{"compound": "Rh(hfac)(CO)2 adsorbed on Rh(211) precovered with 5.6 CO per nm²", "system": "1.78 nm² cell, hfac: hexafluoroacetylacetonate", "method": "rev-vdW-DF2", "remark": "this method missed its lab check on clean surfaces; it binds differently on the clean surface", "ΔE_ads relative to the clean surface (positive = weaker adsorption) [eV]": 1.41}